Simulation summary

Calculations on Ni_1 on Au(111) with RPBE (remark: the same calculation in r2SCAN+rVV10 missed its lab check on barriers) yield an activation energy for adatom hopping along the easiest direction of 0.111 eV and an adatom–surface atom exchange barrier, Eex of 0.505 eV.
With RPBE, we obtain for a single Nb adatom on bare WC(0001), ending in W (remark: the same calculation in r2SCAN+rVV10 missed its lab check on barriers) an activation energy for adatom hopping along the easiest direction of 0.369 eV.
With HSE06//r2SCAN+rVV10, we obtain for a single Ti adatom on monolayer WSe2 (remark: the same calculation in r2SCAN+rVV10 missed its lab check on barriers) an activation energy for adatom hopping along the easiest direction of 0.208 eV.
With r2SCAN+rVV10, we obtain for Ir_1 on Nb(100) (remark: this method missed its lab check on barriers) an activation energy for adatom hopping along the easiest direction of 2.143 eV and an adatom–surface atom exchange barrier, Eex of 1.464 eV.